Calculated properties

hydroxylated (111) surface of bixbyite-type In₂O₃ with a bridging OH coverage of 3.4 nm⁻², surface O atom (bonded to H and In, and to Si of the adsorbate; 0.8 Å above the adsorbate-free surface's top heavy atom) beside the adsorbed product of the step O-H* + Si2Cl6 → O-Si(SiCl3)Cl2* + HCl (SiCl3 = trichlorosilyl), coverage 0.56 per nm² / PBEsol ΔSCF on r²SCAN+rVV10 geometries (remark: its lab check passed, but had no case like this; the product may have lower forms) / O 1s binding energy (referenced to the vacuum level of the adsorbate-free surface, calibrated to one measured line): 536.43 eV / O 1s binding energy shift relative to the substrate peak: 2.37 eV
surface step H₂* → 2 H* over mixed Al/Ni-terminated NiAl(110) carrying 4.3 N(CH₃)₂ per nm², 0.94 nm² cell / optB88-vdW//rev-vdW-DF2 (remark: the same calculation in rev-vdW-DF2 missed its lab check on clean surfaces' barriers; the barrier may be far too high, as the path may not begin at the reactant's lowest pose; any barrier to entering the layer is left out) / energy of the activated complex relative to the reactant in the gas phase: 0.35 eV
m-HfO₂(010) with TiN(001) top and bottom electrodes, Hf atom (bonded to 6 O at 2.00 to 2.36 Å and 1 N at 2.64 Å; 2.5 Å from the defect's centre; 2.8 Å into the monoclinic HfO2(010) from the electrode's outer plane) at an O vacancy (4.4 Å into the monoclinic HfO2(010) from the electrode's outer plane) in a stack / r²SCAN ΔSCF (remark: atoms' shifts narrowly missed their lab check; one small model of the interface; the stack has a lower, rebuilt form; the oxide's binding energies are probably too high) / Hf 4f chemical shift with respect to HfF₄ vapour (solid's binding energy from the Fermi level, vapour's from the vacuum level): -8.53 eV
(0001) face of hexagonal-phase La₂O₃ after hydroxylation, with OH at an areal density of 10.0 nm⁻², Cl atom (in Cl4Ta; bonded to Ta; one of 4 alike) of the adsorbed product of the step O-H* + TaCl5 → O-TaCl4* + HCl, coverage 0.83 per nm² / PBEsol ΔSCF on r²SCAN+rVV10 geometries (remark: its lab check passed, but had no case like this; one of several forms of this termination; the surface is metastable, as it has a lower form; the product may have lower forms; a little less sure, as it converged slowly) / Cl 2p3/2 binding energy (referenced to the vacuum level of the adsorbate-free surface, calibrated to one measured line): 203.67 eV
SiHI2 adsorbed on Si-terminated tetragonal MoSi2(112) precovered with 3.6 (Cp) per nm², 1.65 nm² cell / rev-vdW-DF2 (remark: this method missed its lab check on clean surfaces; the layer rearranges into a higher form than its reference, and a lower one may exist; the search may have missed a lower arrangement of the layer) / reaction energy to form it from the gases HI, SiH₄ and H₂: -1.37 eV
gaseous SiCl3(hfac), name: trichloro(hexafluoroacetylacetonato)silane / binary-encounter-Bethe (BEB) theory on Hartree-Fock orbitals with an ωB97M-V threshold (remark: not checked against measurements) / total electron-impact ionization cross section Q_ion(12 eV): 0.123 Å² / total electron-impact ionization cross section Q_ion(15 eV): 1.20 Å² / total electron-impact ionization cross section Q_ion(20 eV): 4.79 Å² / total electron-impact ionization cross section Q_ion(30 eV): 12.5 Å² / total electron-impact ionization cross section Q_ion(50 eV): 20.9 Å² / total electron-impact ionization cross section Q_ion(70 eV): 24.0 Å²
gaseous SbHBr, name: bromohydridoantimony / binary-encounter-Bethe (BEB) theory on G0W0 levels//ωB97X-D3(BJ) (remark: not checked against measurements) / electron energy at the ionization cross section maximum: 54 eV
amorphous Ga-Zn oxide (Ga:Zn = 2:1), Ga atom (bonded to 4 O; 2.40 Å from the defect) at an O vacancy holding one H (charge +1; as H on metal; the missing O was bonded to 2 Ga and 2 Zn; nearest metals Zn at 1.9 Å, Ga at 1.9 Å, Zn at 2.4 Å, Ga at 2.4 Å and Zn at 3.4 Å) / LAK on r²SCAN geometries (remark: such values missed their lab check; a learned potential made the glass) / C_Q (e²qQ/h) of ⁷¹Ga: 22.8 MHz
HZO (Pc), V_Hf, net spin 0 μB at charge 0 and 1 μB at charge -1 / HSE06 (remark: the same atoms are lower as another defect) / ΔQ (0/-1): 6.06 amu^½ Å / largest atom displacement on changing charge state, 0/-1: 1.03 angstrom
gas-phase dissociation ScCl3(NMe3)⁻ → ScCl2(NMe3)⁻ + Cl / ωB97M-V//ωB97X-D3(BJ) (remark: not checked against measurements; a ground state's spin is unsure) / energy of dissociation at 0 K: 5.75 eV
amorphous Ga-Zn oxide (Ga:Zn = 1:1), O atom (bonded to 1 Ga and 2 Zn; 2.42 Å from the defect) at an O vacancy (charge +2; the missing O was bonded to 2 Ga and 1 Zn; nearest metals Zn at 1.8 Å, Ga at 2.0 Å, Ga at 2.4 Å, Ga at 3.0 Å and Zn at 3.2 Å) / HSE06 on r²SCAN geometries (remark: such values missed their lab check; a learned potential made the glass) / ¹⁷O NMR quadrupolar coupling parameter C_Q: 5.22 MHz
Ru thermal ALD on Ru(10-11) with Ru(cymene)(chd) as precursor and O₂ as co-reactant, doses: 10 Pa for 2 s then 100 Pa for 10 s, with 5 s purges, chd: 1,3-cyclohexadiene, cymene: p-cymene / a mean-field microkinetic model on optB88-vdW//rev-vdW-DF2 (worse than guessing on published processes) (remark: this model missed its lab check; the model has no sink for the precursor's carbon, so any that stays limits growth; no sign that the precursor is stable; saturation is unsure, as dense layers rebuild the surface) / ALD window upper limit (scan range 50–400 °C): 400 °C
LiF surface with (100) orientation, ligand transfer F* + SiHCl(CH3)2 → H* + SiFCl(CH3)2, which hands H to a top Li atom (originally bonded to 5 F), 1.18 nm² cell / r²SCAN+rVV10 (remark: not checked against measurements) / E_ads before reaction (negative = bound): -0.35 eV / overall reaction energy for the lowest-energy surface structure found, separated reactants to separated products: 1.20 eV
a single Al adatom on bare rutile TiO2(110) / transition-state theory on r²SCAN+rVV10 (remark: this method missed its lab check on barriers; the adatom is metastable, as it's lower once it enters or rearranges the surface; may depend on the cell and k-mesh; depends on the slab's thickness) / hop frequency per pathway in the second easiest direction at 25 °C: 2.4e-23 s⁻¹ / hop frequency per pathway in the second easiest direction at 100 °C: 4.6e-16 s⁻¹ / hop frequency per pathway in the second easiest direction at 250 °C: 9.2e-08 s⁻¹ / hop frequency per pathway in the second easiest direction at 400 °C: 0.0038 s⁻¹
bare θ-TaN(0001), ending in Ta, C atom (in C5HF6O2; bonded to O and 2 C, and to Ta of the surface; one of 2 alike) of reacted hexafluoroacetylacetone (enol) (split into C5HF6O2 (on Ta) and H (on Ta)), coverage 1.12 per nm² / r²SCAN+rVV10 (remark: the surface is metastable, as it has a lower form; other products may be lower) / bond distance R(C–O): 1.46 angstrom / C–C bond length: 1.49 angstrom / C(adsorbate)-Ta(surface) bond distance: 2.13 angstrom / height along the surface normal, measured from the adsorbate-free slab's topmost heavy atom: 2.1 angstrom
Si(OH)F₂-OSiH₃ cluster model of SiO₂ at the first transition state of silicon–oxygen bond scission by OH⁻ in water, 4 further explicit waters, etchant at 1 mol/L, associative path; at this point: Si-O forms and H transfer / B3LYP-D4/C-PCM / Si(central)–O(leaving) bond length: 1.661 angstrom / unsigned wavenumber of the imaginary mode: 758 1/cm / length of the partially formed Si-O bond: 1.985 angstrom / angle between the forming bond and the leaving-group bond: 84 °
silicon, Ge_Si-Cuᵢ pair, charge 0, spin 1/2, about C2v symmetry, nucleus: Si with 4 Si at 2.36 to 2.39 Å and 1 Cu at 2.71 Å, 2.71 Å from the atom with the most spin / r²SCAN on HSE06 geometries (remark: probably depends on the cell's size) / spin-up minus spin-down electron count in the atom's Voronoi cell: 0.011 electrons
cassiterite (tin dioxide), N_O, net spin 2 μB at charge +1 and 1 μB at charge 0 / HSE06 (remark: one charge is never the lowest (negative U); from an extrapolated curve; such values missed their lab check) / E_rel (q = +1, from the q = 0 geometry): 0.90 eV / electron–phonon coupling strength (Huang–Rhys factor) in charge state +1, from the geometry of charge state 0: 29
LaCl₃ surface with (10-10) orientation, reaction La(NH2)* + 2 Cl* → La vacancy + LaCl2(NH2)(g) at a top La atom (originally bonded to 8 Cl), 1.96 nm² cell / ωB97M-V//r²SCAN+rVV10 (remark: not checked against measurements) / E_des of the etch product: 5.53 eV
InMe3 adsorbed on chlorinated α-Al2O3(0001), with 5.1 terminal Cl and 5.1 bridging OH per nm², coverage 0.73 per nm², reacted: split into InC2H6Cl (with Cl from the surface, on Cl) and CH3 (on Al), 1 In-C bond opened / RPBE-D3//r²SCAN+rVV10 (remark: not checked against measurements; other products may be lower) / reactive adsorption energy from the gas (negative if exothermic): -0.73 eV
Ru(CO)₄* on Al-terminated RuAl(100) precovered by CO* at 7.4 nm⁻², 1.07 nm² cell / r²SCAN+rVV10//rev-vdW-DF2 (remark: a rough estimate, and no saddle) / penetration barrier through the adlayer, relative to the gas-phase molecule: 0.14 eV
zirconium silicate (I4₁/amd), V_O-V_O pair, charge +1, spin 1/2, about C2v symmetry, nucleus: Zr with 7 O at 2.05 to 2.25 Å, 3.7 Å from the atom with the most spin, mean of 2 alike / r²SCAN on HSE06 geometries (remark: hardly checked against measurements for such a metal; the orbital term is left out, and may be large; the isotropic part lacks core polarization; in a test radical the isotropic part was over 25% off the all-electron value) / ⁹¹Zr dipolar hyperfine term T (A∥ = a_iso + 2T): -5.40 MHz
tetragonal (P42/nmc) HfO₂:Gd with Gd at a cation-site fraction of 6.25% and compensating V_O at an O-site fraction of 1.56%, clamped to the polar phase's (001) plane at +1% biaxial strain, in its own lowest orientation, one quasi-random Hf30Gd2O63 cell / HSE06 on r²SCAN+rVV10 geometries (remark: the same calculation in r2SCAN+rVV10 missed its lab check; the tetragonal cell is distorted, and is tetragonal only on average) / energy relative to the polar o-phase (Pca2_1) film: 4.0 meV per formula unit
one Nb atom filling a monovacancy 2.3 Å beneath the Pt(111) surface / BEEF-vdW on rescaled rev-vdW-DF2 geometries (remark: the same calculation in rev-vdW-DF2 missed its lab check on pure metals) / E_sub (Nb replacing Pt, solid Nb and Pt as references): -3.54 eV / seg. energy (ref. like site at depth 4.6 Å, negative favors this site): -0.27 eV
gaseous BH2(NEtMe), name: (ethylmethylamino)borane / G0W0@ωB97X-D3(BJ)//ωB97X-D3(BJ) / vertical ionization energy from occupied level 7 (counted from the HOMO, degenerate levels as one): 15.4 eV / vertical ionization energy from occupied level 8 (counted from the HOMO, degenerate levels as one): 15.4 eV / vertical ionization energy from occupied level 9 (counted from the HOMO, degenerate levels as one): 16.3 eV / vertical ionization energy from occupied level 10 (counted from the HOMO, degenerate levels as one): 17.7 eV
reaction Rh(CH2CHCHCH2)(Cp)* + H* → Rh(CH2CHCHCH2)* + CpH* on Rh(100) / r²SCAN+rVV10//rev-vdW-DF2 (remark: the same calculation in rev-vdW-DF2 missed its lab check; an adsorbate's ring lies on the surface, and has nearly left its metal; the saddle is only one stage's, and another may be higher; DFT didn't follow the whole path) / reaction barrier referenced to the separately adsorbed reactants: 1.07 eV
magnesium oxide, Li_Mg-Sc_Mg pair, charge +1, spin 1/2, about Cs symmetry, nucleus: O with 1 Sc at 2.06 Å, 4 Mg at 2.09 to 2.14 Å and 1 Li at 2.22 Å, 3.01 Å from the atom with the most spin, mean of 2 alike / PBEsol on HSE06 geometries (remark: HSE06, which gave the structure, may spread the hole too far) / isotropic ¹⁷O HFCC: -0.30 MHz / axial component of the ¹⁷O hyperfine tensor, (A∥ − A_iso)/2: -3.01 MHz / eQV_zz/h at the ¹⁷O nucleus: -0.84 MHz / spin-up minus spin-down electron count in the atom's Voronoi cell: 0.018 electrons
non-crystalline In-Ga oxide of metal composition In:Ga = 2:1, Ga atom (neighbours O at 1.80, 1.80, 1.86 and 1.88 Å; nearest metal In at 2.91 Å; 2.94 Å from the defect) at an O vacancy (charge +2; the missing O was bonded to 1 In and 2 Ga; nearest metals Ga at 2.6 Å, In at 2.7 Å, In at 2.9 Å, Ga at 2.9 Å and Ga at 3.5 Å) / HSE06 on r²SCAN geometries (remark: such values missed their lab check; a learned potential made the glass; includes a lasting rearrangement of the glass) / C_Q (e²qQ/h) of ⁷¹Ga: 17.0 MHz / quadrupolar asymmetry parameter η_Q: 0.42
cubic SrTiO3 (Pm-3m) with Nb on 12.5% of the Ti sites (2.1×10²¹ cm⁻³), periodic array of neutral dopants, at the undoped r2SCAN lattice, no spin-orbit coupling / TASK on r²SCAN geometries (remark: not checked against measurements; forms that distort the whole host were lower) / ΔE of the lowest split CBM level (doped minus undoped): -0.005 eV / unfolded spectral weight of the lowest component of the split conduction band minimum: 84 % / shift with doping of the next-to-lowest level of the split conduction band minimum (CBM): 0.226 eV / CB-edge spectral weight in the 2nd-lowest split level: 15 %
NH₃/η2-CuAl(001) (Al/Cu-terminated, b < c < a setting), 1.23 nm² cell / rev-vdW-DF2 / work function Φ at 0.8 nm⁻²: 3.44 eV / average QTAIM (Bader) charge per adsorbate at 0.8 nm⁻²: -0.07 e / work function Φ at 4.1 nm⁻²: 2.15 eV / average QTAIM (Bader) charge per adsorbate at 4.1 nm⁻²: -0.15 e / work function Φ at 5.7 nm⁻²: 2.21 eV / average QTAIM (Bader) charge per adsorbate at 5.7 nm⁻²: -0.20 e
amorphous Ga₂O₃, Ga atom (bonded to 5 O; 3.77 Å from the defect) at interstitial H (charge -1; as a hydroxyl; nearest metals Ga at 2.4 Å, Ga at 2.6 Å, Ga at 3.0 Å, Ga at 3.4 Å and Ga at 3.4 Å) / r²SCAN (remark: not checked against measurements; a learned potential made the glass; metals trap two of the electrons; includes a lasting rearrangement of the glass; without the cell's charged background, about 0.2 eV higher per unit of positive charge; with the core hole its sign may differ) / Ga 1s BE shift (initial state only) vs. mean Ga BE of the defect-free film: 0.15 eV / initial-state ΔBE(Ga 1s) vs. the same atom without the defect: 0.05 eV
polar orthorhombic (Pca21) HfO₂ with Ba on 3.12% of the cation sites and Mo on 3.12% of the cation sites, stress-free, one quasi-random Hf30BaMoO64 cell, uniform polarization reversal with oxygen crossing the cation planes, through Pbcm / PBEsol (remark: the same calculation in r2SCAN+rVV10 missed its lab check; real films switch at far lower fields) / forward-switching intrinsic E_c, from the steepest gradient of the energy–polarization path: 17.4 MV/cm / homogeneous-switching coercive field from the path's steepest slope, backward: 19.3 MV/cm